Computed values

cubic Laves phase Ru₂Th; r2SCAN; bulk elastic modulus 183 GPa
CoFe₂Ni₂Pd₃ (Pmmm, No. 47); EAM (force field); bulk elastic modulus 161 GPa